Calculated properties

Crystal  Symmetry  System  Method  Result
TlAsSe₂  Cm  gap: HSE06, wavelength: 589, thickness: 500  r2SCAN with independent particles and HSE06's gap, at 589 nm  refractive index at 589 nm 4.80; Δn at 589 nm 1.111
AcHO  P4/nmm  -  the Bethe-Salpeter equation (on r2SCAN's bands)  Bethe-Salpeter binding energy E_b of the first singlet exciton 0.357 eV; splitting between the lowest singlet and the first non-dark singlet 200 meV